Task: estimate the DFT (LDA) result for SrAl₂TiO₆ in P4/mmm, no. 123 (on the lattice of SrAl2HfO6).
Answer: mh* (harmonic average over directions) 0.619 mₑ